First-principles data

| Formula | Symmetry | Functional | Computed bandgap [eV] |
|---|---|---|---|
| C18H48Si4Sn | R3, no. 146 | r²SCAN+rVV10 | 4.6 |
| Y4NS2 | R-3m, no. 166 | DFT-HSE06 | 0.0 |
| Am2Ti3O8 | C2/m, no. 12 | DFT-HSE06 | 0.2 |
| BaAg3Ge | I4mm, no. 107 | DFT-r2SCAN | 0.0 |